Simulation summary

compound, case, functional, remark, ⁶⁹Ga Fermi-contact hyperfine constant [MHz], principal value of A(⁶⁹Ga) with the smallest magnitude [MHz], intermediate-magnitude principal value of the ⁶⁹Ga hyperfine tensor [MHz], gallium-69 principal hyperfine parameter A of largest magnitude [MHz]
amorphous Ga-Zn-O with Ga:Zn = 5:1, "Ga atom (neighbours O at 1.81, 1.90, 1.91, 1.94 and 2.15 Å; nearest metal Ga at 2.94 Å; 3.14 Å from the defect) at an O vacancy holding one H (charge 0; as H on metal; the missing O was bonded to 2 Ga and 1 Zn; nearest metals Ga at 1.6 Å, Zn at 2.1 Å, Ga at 2.8 Å, Ga at 3.1 Å and Ga at 3.2 Å)", HSE06 on r2SCAN geometries, not checked against measurements; a learned potential made the glass; this method's Ga and In couplings were 30 to 70% too small in two measured radicals; the isotropic part lacks core polarization; this form is never the stable one in HSE06, 65.4, 64.2, 64.7, 67.1
amorphous In-Ga oxide (In:Ga = 1:5), "Ga atom (neighbours O at 1.90, 1.90, 1.91, 1.99 and 2.09 Å; nearest metal Ga at 2.92 Å; 4.23 Å from the defect) at an O vacancy holding one H (charge 0; as H on metal; the missing O was bonded to 4 Ga; nearest metals Ga at 1.9 Å, Ga at 2.1 Å, Ga at 2.5 Å, Ga at 2.5 Å and Ga at 2.6 Å)", r2SCAN, not checked against measurements; a learned potential made the glass; it may ionize in a larger cell; this method's Ga and In couplings were 30 to 70% too small in two measured radicals; the isotropic part lacks core polarization; this form is never the stable one in HSE06, 215, 211, 211, 223